When Be₂SiS₄ (space group I4̄2m) is calculated with r2SCAN meta-GGA, the crystallographic density D_x is 2.42 g cm⁻³, the E_hull (compound itself excluded from the hull) is 42 meV atom⁻¹ and the atomization energy per atom is 4.42 eV/atom.